Simulation summary

With PBE0-D3(BJ)//ωB97X-D3(BJ), we obtain for gaseous CoOF2 (name: difluorooxocobalt) (remark: not checked against measurements) an electron affinity (vertical) of 3.23 eV, an adiabatic EA of 4.20 eV and a VDE of the anion of 4.59 eV. Calculations on gaseous CFI (name: fluoroiodomethylene) with ωB97M-V//ωB97X-D3(BJ) (remark: not checked against measurements) yield an electron affinity (vertical) of 1.10 eV, an adiabatic EA of 1.58 eV and a VDE of the anion of 2.10 eV. Calculations on gaseous BH (name: boron monohydride) with CCSD(T)//ωB97X-D3(BJ) (remark: not checked against measurements) yield an electron affinity (vertical) of 0.08 eV. With r²SCAN-D4//ωB97X-D3(BJ), we obtain for gaseous BH2(CF3) (name: (trifluoromethyl)borane) (remark: not checked against measurements) an electron affinity (vertical) of 0.88 eV, an adiabatic EA of 1.21 eV and a VDE of the anion of 1.43 eV. Calculations on gaseous RuI(CO)2 (name: dicarbonyliodoruthenium) with CCSD(T)//ωB97X-D3(BJ) (remark: not checked against measurements; probably a little low, as the bonds to iodine come out too short) yield an electron affinity (vertical) of 2.72 eV and a VDE of the anion of 3.09 eV. Calculations on gaseous Si2Br6 (name: hexabromodisilane) with B2GP-PLYP-D3(BJ)//ωB97X-D3(BJ) (remark: not checked against measurements) yield an electron affinity (vertical) of 0.16 eV, an adiabatic EA of 1.46 eV and a VDE of the anion of 2.76 eV. Calculations on gaseous Mo(MeCp)(CO)(NO) (name: carbonyl(methylcyclopentadienyl)(nitrosyl)molybdenum) with B2GP-PLYP-D3(BJ)//ωB97X-D3(BJ) (remark: not checked against measurements; spin-contaminated) yield an electron affinity (vertical) of 0.60 eV, an adiabatic EA of 0.96 eV and a VDE of the anion of 2.32 eV. With PBE0-D3(BJ)//ωB97X-D3(BJ), we obtain for gaseous PtO2 (name: platinum dioxide) (remark: not checked against measurements) an electron affinity (vertical) of 2.67 eV and an adiabatic EA of 2.89 eV. Calculations on gaseous MnO2 (name: manganese dioxide) with r²SCAN-D4//ωB97X-D3(BJ) (remark: not checked against measurements) yield an electron affinity (vertical) of 1.87 eV and an adiabatic EA of 2.15 eV. Calculations on gaseous AgF2 (name: silver difluoride) with r²SCAN-D4//ωB97X-D3(BJ) (remark: not checked against measurements) yield an electron affinity (vertical) of 4.02 eV, an adiabatic EA of 4.19 eV and a VDE of the anion of 4.43 eV. With B2GP-PLYP-D3(BJ)//ωB97X-D3(BJ), we obtain for gaseous O3 (name: ozone) (remark: not checked against measurements) an electron affinity (vertical) of 2.46 eV and a VDE of the anion of 2.81 eV. Calculations on gaseous Ir(CO)(CNMe) (name: carbonyl(methyl isocyanide)iridium) with ωB97M-V//ωB97X-D3(BJ) (remark: not checked against measurements; unsure, as CCSD(T) disagrees; includes a large, rough spin-orbit shift) yield an electron affinity (vertical) of 0.15 eV. Calculations on gaseous CoCp(CO)(N2) (name: carbonyl(cyclopentadienyl)(dinitrogen)cobalt) with B2GP-PLYP-D3(BJ)//ωB97X-D3(BJ) (remark: not checked against measurements; the double hybrid and the other functionals disagree; a ground state's spin is unsure) yield an electron affinity (vertical) of -1.08 eV. With CCSD(T)//ωB97X-D3(BJ), we obtain for gaseous CrO2Cl2 (name: dichlorodioxochromium) (remark: not checked against measurements; a large triples correction) an electron affinity (vertical) of 3.07 eV, an adiabatic EA of 3.63 eV and a VDE of the anion of 3.85 eV. Calculations on gaseous SiClBr2I (name: dibromochloroiodosilane) with B2GP-PLYP-D3(BJ)//ωB97X-D3(BJ) (remark: not checked against measurements) yield an electron affinity (vertical) of 0.14 eV, an adiabatic EA of 1.34 eV and a VDE of the anion of 2.73 eV. Calculations on gaseous IrOCl2 (name: dichlorooxoiridium) with ωB97M-V//ωB97X-D3(BJ) (remark: not checked against measurements; includes a large, rough spin-orbit shift) yield an electron affinity (vertical) of 2.62 eV. Calculations on gaseous SiHCl (name: chlorosilylene) with PBE0-D3(BJ)//ωB97X-D3(BJ) (remark: not checked against measurements) yield an electron affinity (vertical) of 1.11 eV and a VDE of the anion of 1.42 eV. Calculations on gaseous RhO (name: rhodium monoxide) with CCSD(T)//ωB97X-D3(BJ) (remark: not checked against measurements; spin-contaminated) yield an electron affinity (vertical) of 1.56 eV, an adiabatic EA of 1.56 eV and a VDE of the anion of 1.56 eV. Calculations on gaseous NiI2 (name: nickel diiodide) with r²SCAN-D4//ωB97X-D3(BJ) (remark: not checked against measurements; not a one-electron transition, so may not be a spectrum's first strong band; probably a little low, as the bonds to iodine come out too short) yield an electron affinity (vertical) of 2.84 eV and a VDE of the anion of 2.92 eV. With CCSD(T)//ωB97X-D3(BJ), we obtain for gaseous CuO (name: copper monoxide) (remark: not checked against measurements; lacks the spin-orbit correction) an electron affinity (vertical) of 1.70 eV. Calculations on gaseous MnI (name: manganese monoiodide) with PBE0-D3(BJ)//ωB97X-D3(BJ) (remark: not checked against measurements; probably a little low, as the bonds to iodine come out too short) yield an electron affinity (vertical) of 1.24 eV and a VDE of the anion of 1.58 eV. With CCSD(T)//ωB97X-D3(BJ), we obtain for gaseous FeI(CO)2 (name: dicarbonyliodoiron) (remark: not checked against measurements; probably a little low, as the bonds to iodine come out too short) an electron affinity (vertical) of 1.62 eV and a VDE of the anion of 2.66 eV. With CCSD(T)//ωB97X-D3(BJ), we obtain for gaseous CClBr2I (name: dibromochloroiodomethane) (remark: not checked against measurements) an electron affinity (vertical) of 0.86 eV, an adiabatic EA of 1.78 eV and a VDE of the anion of 2.59 eV. With CCSD(T)//ωB97X-D3(BJ), we obtain for gaseous VBr3 (name: vanadium tribromide) (remark: not checked against measurements) an electron affinity (vertical) of 2.67 eV, an adiabatic EA of 3.08 eV and a VDE of the anion of 3.61 eV.